Computed values

HSE06 ΔSCF on r2SCAN geometries gives an O atom (of a hydroxyl; neighbours Ga at 1.89 Å (which has 4 O), In at 2.16 Å (6 O); H at 1.010 Å; 1.01 Å from the defect) at interstitial H (charge -1; as a hydroxyl; nearest metals Ga at 2.3 Å, Zn at 2.6 Å, In at 2.8 Å, In at 2.8 Å and Zn at 2.9 Å) in a-InGaZnO₄ at a low density of 5.53 g/cm³ (remark: a learned potential made the glass; it may ionize in a larger cell; metals trap two of the electrons, and in HSE06 such forms are almost never as stable as charge +1; includes a lasting rearrangement of the glass; without the cell's charged background, about 0.2 eV higher per unit of positive charge) a core-level O 1s binding-energy shift (relative to its element's mean in the defect-free film) of 1.24 eV.